First-principles data

## amorphous In-Ga oxide (In:Ga = 1:5), Ga atom (bonded to 4 O; 4.00 Å from the defect) at an O vacancy (charge +2; the missing O was bonded to 1 In and 2 Ga; nearest metals Ga at 2.1 Å, Ga at 2.3 Å, In at 2.4 Å, Ga at 3.1 Å and Ga at 3.2 Å)
HSE06 on r2SCAN geometries results
remark: such values missed their lab check; a learned potential made the glass; includes a lasting rearrangement of the glass
⁷¹Ga quadrupolar coupling constant C_Q: -13.3 MHz

## amorphous gallium zinc oxide with an atomic Ga:Zn ratio of 5:1, Ga atom (bonded to 4 O; 3.05 Å from the defect) at interstitial H (charge -1; as H on metal; nearest metals Ga at 1.6 Å, Zn at 2.0 Å, Ga at 3.1 Å, Zn at 3.1 Å and Zn at 3.2 Å)
HSE06 on r2SCAN geometries results
remark: such values missed their lab check; a learned potential made the glass; usually not the lowest form at this charge; includes a lasting rearrangement of the glass
⁷¹Ga quadrupolar coupling constant C_Q: -10.8 MHz